a-Ta$_{2}$O$_{5}$ (4.7 OH/nm²), reaction O-H* + MoOF4 → O-MoOF3* + HF, cell footprint 1.27 nm² by ωB97M-V//r²SCAN+rVV10 (remark: r2SCAN+rVV10 missed its lab check on barriers; a lower path may exist; a proton moves first, over the path's highest saddle; one patch of a glass that a learned potential made; the slab has a lower form) → transition-state energy (relative to the separated reactants, after a proton's move) -1.22 eV, transition-state energy of a proton's move on adsorption (relative to the separated reactants) -1.11 eV
bare tungsten(110), reaction [Cl]* + Hf(NMe2)4 → NMe2* + [Cl]Hf(NMe2)3 (Hf(NMe2)4 = tetrakis(dimethylamido)hafnium) at a full inhibitor layer of chlorotrimethylsilane (bound by SiMe3Cl → SiC3H9* + Cl*; 2.0 per nm²), cell footprint 1.48 nm² by r²SCAN+rVV10 (remark: not checked against measurements; from a constrained structure, not a true saddle) → E$_{TS}$ − E(separated reactants) 0.34 eV, E$_{a}$ from the adsorbed state 1.29 eV